Computed values

La6UO12 (#148), (0001) plane strained biaxially by +1% by PBEsol (remark: doubtful) → harmonic average of the effective mass of holes over crystal directions 3.292 m_0
Ba2WGaO6 (#225) by PBEsol → VRH Poisson's ratio 0.286, v_L (polycrystal) 5.959 km s⁻¹, S-wave velocity of the polycrystalline material 3.262 km s⁻¹, Debye temperature from elastic constants 463.4 K
PdCuSn6 (#148) by r²SCAN → mean atomic volume 23.8 Å³/atom
MoAu5 (#10), (001) plane strained biaxially by -1.6% by PBEsol → total magnetic moment per atom 0.00 μB per atom